Computed values

compound	case	theory	remark	result
amorphous In2O3	O atom (bonded to 4 In at 2.08 to 2.29 Å) (the lower in coupling of 2 such), defect-free, quenched sample 6	HSE06 on r2SCAN geometries	such values missed their lab check; a learned potential made the glass	¹⁷O quadrupole coupling constant (C_Q) -2.47 MHz
gallium zinc oxide (amorphous, 1 Ga per 5 Zn)	O atom (bonded to 1 Ga and 3 Zn; 2.83 Å from the defect) at an O vacancy (charge +2; the missing O was bonded to 2 Ga and 1 Zn; nearest metals Zn at 2.3 Å, Ga at 2.9 Å, Ga at 2.9 Å, Zn at 3.0 Å and Zn at 3.2 Å)	DFT (r2SCAN)	such values missed their lab check; a learned potential made the glass; includes a lasting rearrangement of the glass	¹⁷O quadrupole coupling constant (C_Q) 3.82 MHz; η_Q 0.50
Ga2O3 in the amorphous phase	O atom (bonded to 3 Ga; 2.74 Å from the defect) at an O vacancy with one H 2.9 Å away (charge -1; as H on metal; the missing O was bonded to 3 Ga; the metals nearest to the vacant site are Ga at 1.3 Å, Ga at 1.6 Å, Ga at 2.6 Å, Ga at 3.5 Å and Ga at 3.5 Å)	HSE06 on r2SCAN geometries	such values missed their lab check; a learned potential made the glass; metals trap two of the electrons	¹⁷O quadrupole coupling constant (C_Q) 6.56 MHz
amorphous In-Ga-Zn oxide (In:Ga:Zn = 3:2:1)	O atom (bonded to 1 In, 1 Ga and 1 Zn; 3.24 Å from the defect) at an O vacancy (charge 0; the missing O was bonded to 1 In, 1 Ga and 2 Zn; nearest metals In at 1.7 Å, Zn at 1.9 Å, Zn at 2.2 Å, Ga at 2.6 Å and In at 3.6 Å)	HSE06 on r2SCAN geometries	such values missed their lab check; a learned potential made the glass; includes a lasting rearrangement of the glass	¹⁷O quadrupole coupling constant (C_Q) 4.72 MHz
indium gallium oxide (amorphous, 2 In per 1 Ga)	O atom (bonded to 2 In and 1 Ga; 2.91 Å from the defect) at an O vacancy holding two H (charge +2; as one H on metal and a hydroxyl; the missing O was bonded to 2 In and 2 Ga; nearest metals Ga at 1.8 Å, Ga at 1.9 Å, In at 2.7 Å, In at 3.2 Å and Ga at 3.5 Å)	HSE06 on r2SCAN geometries	such values missed their lab check; a learned potential made the glass; includes a lasting rearrangement of the glass	¹⁷O quadrupole coupling constant (C_Q) 5.91 MHz
amorphous In-Ga oxide (In:Ga = 1:2)	O atom (bonded to 2 In and 1 Ga; 3.43 Å from the defect) at interstitial H (charge -1; as a hydroxyl; nearest metals Ga at 2.3 Å, Ga at 2.4 Å, Ga at 2.6 Å, Ga at 3.0 Å and In at 3.3 Å)	DFT (r2SCAN)	such values missed their lab check; a learned potential made the glass; metals trap two of the electrons, and in HSE06 such forms are almost never as stable as charge +1	¹⁷O quadrupole coupling constant (C_Q) 4.77 MHz; η_Q 0.66
gallium zinc oxide (amorphous, 2 Ga per 1 Zn)	O atom (bonded to 2 Ga and 1 Zn; 2.60 Å from the defect) at interstitial H (charge -1; as a hydroxyl; nearest metals Ga at 2.4 Å, Ga at 2.6 Å, Ga at 2.9 Å, Zn at 3.0 Å and Ga at 3.1 Å)	HSE06 on r2SCAN geometries	such values missed their lab check; a learned potential made the glass; metals trap two of the electrons	¹⁷O quadrupole coupling constant (C_Q) 5.30 MHz
amorphous In-Ga-Zn oxide (In:Ga:Zn = 1:3:6)	O atom (bonded to 3 Zn; to 4 Zn without the defect; 3.97 Å from the defect) at interstitial H (charge +1; as a hydroxyl; nearest metals Zn at 2.4 Å, Zn at 2.4 Å, Zn at 2.5 Å, Ga at 2.6 Å and Zn at 2.6 Å)	LAK on r2SCAN geometries	such values missed their lab check; a learned potential made the glass	¹⁷O quadrupole coupling constant (C_Q) 2.61 MHz
indium zinc oxide (amorphous, 1 In per 2 Zn)	O atom (bonded to 1 In and 3 Zn; 4.00 Å from the defect) at interstitial H (charge -1; as a hydroxyl; nearest metals In at 2.4 Å, Zn at 2.5 Å, Zn at 2.5 Å, In at 2.6 Å and Zn at 3.4 Å)	LAK on r2SCAN geometries	such values missed their lab check; a learned potential made the glass; it may ionize in a larger cell; metals trap two of the electrons, and in HSE06 such forms are almost never as stable as charge +1	¹⁷O quadrupole coupling constant (C_Q) 2.49 MHz
indium gallium oxide (amorphous, 3 In per 1 Ga)	O atom (bonded to 3 In and 1 Ga; 2.99 Å from the defect) at an O vacancy holding two H (charge 0; as two H on metals; the missing O was bonded to 2 In and 2 Ga; nearest metals Ga at 1.8 Å, In at 2.3 Å, Ga at 2.5 Å, In at 2.6 Å and Ga at 3.5 Å)	HSE06 on r2SCAN geometries	such values missed their lab check; a learned potential made the glass	¹⁷O quadrupole coupling constant (C_Q) -3.25 MHz
amorphous In-Ga-Zn oxide (In:Ga:Zn = 3:1:1)	O atom (neighbours In at 2.09 Å (which has 4 O), In at 2.10 Å (5 O), Ga at 2.10 Å (5 O), In at 2.15 Å (6 O); 2.67 Å from the defect) at an O vacancy with one H 2.2 Å away (charge -1; as H on metal; the missing O was bonded to 4 In; the metals nearest to the vacant site are In at 1.8 Å, In at 2.0 Å, In at 2.4 Å, In at 2.6 Å and In at 3.7 Å)	LAK on r2SCAN geometries	such values missed their lab check; a learned potential made the glass; it may ionize in a larger cell; metals trap two of the electrons, and in HSE06 such forms are almost never as stable as charge +1	¹⁷O quadrupole coupling constant (C_Q) -1.54 MHz; η_Q 0.54
gallium zinc oxide (amorphous, 5 Ga per 1 Zn)	O atom (bonded to 2 Ga and 1 Zn; 2.58 Å from the defect) at interstitial H (charge +1; as a hydroxyl; nearest metals Ga at 2.3 Å, Ga at 2.4 Å, Ga at 2.7 Å, Ga at 2.9 Å and Ga at 3.0 Å)	LAK on r2SCAN geometries	such values missed their lab check; a learned potential made the glass; the sign means little, as η is near 1	¹⁷O quadrupole coupling constant (C_Q) 4.95 MHz
amorphous In-Ga-Zn-O (In:Ga:Zn = 1:1:4)	O atom (bonded to 3 In and 1 Zn at 2.05 to 2.27 Å), defect-free, quenched sample 6	HSE06 on r2SCAN geometries	such values missed their lab check; a learned potential made the glass	¹⁷O quadrupole coupling constant (C_Q) 2.06 MHz
amorphous In-Ga-Zn-O (In:Ga:Zn = 1:4:1)	O atom (bonded to 1 In, 1 Ga and 1 Zn; 2.71 Å from the defect) at an O vacancy holding one H (charge -1; as H on metal; the missing O was bonded to 2 Ga and 1 Zn; nearest metals Ga at 1.5 Å, Ga at 1.5 Å, Zn at 2.1 Å, Zn at 3.5 Å and Zn at 3.6 Å)	DFT (r2SCAN)	such values missed their lab check; a learned potential made the glass; metals trap two of the electrons, and in HSE06 such forms are almost never as stable as charge +1	¹⁷O quadrupole coupling constant (C_Q) -5.13 MHz; η_Q 0.75
amorphous In-Zn oxide (In:Zn = 5:1)	O atom (bonded to 3 In and 1 Zn; 3.34 Å from the defect) at interstitial H (charge -1; as a hydroxyl; nearest metals Zn at 2.5 Å, Zn at 2.7 Å, In at 2.8 Å, In at 2.8 Å and In at 2.9 Å)	DFT (r2SCAN)	such values missed their lab check; a learned potential made the glass; it may ionize in a larger cell; metals trap two of the electrons, and in HSE06 such forms are almost never as stable as charge +1	¹⁷O quadrupole coupling constant (C_Q) 2.33 MHz; η_Q 0.73
amorphous In-Ga-Zn oxide (In:Ga:Zn = 1:1:2)	O atom (bonded to 4 In; 3.96 Å from the defect) at an O vacancy (charge +2; the missing O was bonded to 2 In and 2 Zn; nearest metals Zn at 1.8 Å, In at 2.3 Å, In at 2.3 Å, Zn at 2.8 Å and Ga at 3.3 Å)	LAK on r2SCAN geometries	such values missed their lab check; a learned potential made the glass	¹⁷O quadrupole coupling constant (C_Q) 0.93 MHz